DFT-PBEsol predicts that the band of the O-H stretch of weakly hydrogen-bonded OH bonded to Si (the higher in wavenumber of 2 such; 2 modes per cell) at the reacting site after the step O-SiMe3* + AlCl3 → O-AlCl2* + SiMe3Cl (earlier: SiMe3(NMe2) binds at O-H and loses NMe2 as HNMe2) on α-cristobalite SiO₂(101) slab bearing 4.9 single silanols (≡Si-OH) per square nanometer of surface (cell covering 1.6 square nanometres) (remark: the product may have lower forms) has a mean length of the bonds involved in the stretch of 0.981 Å.
DFT-PBEsol predicts that the band of the symmetric N-H stretch of hydrogen-bonded NH2 bonded to Si (one mode per cell) at the reacting site after the step N-H* + HfCl4 → N-HfCl3* + HCl on β-Si₃N₄(101̄0) surface terminated with 4.5 NH₂ and 4.5 NH per nm² (cell covering 1.3 square nanometres) (remark: the product may have lower forms) has a mean length of the bonds involved in the stretch of 1.028 Å.
rev-vdW-DF2 predicts that the band of the symmetric Si-H stretch of SiH3 bonded to Si (one mode per cell) at the reacting site after the step Si2H6(g) → SiH3* + SiH3* (at the two atoms of one dimer (bare Si and bare C)) on otherwise H-covered Si(001)-2×1 (2.4 nm² cell) (remark: the product may have lower forms) has a mean length of the bonds involved in the stretch of 1.500 Å.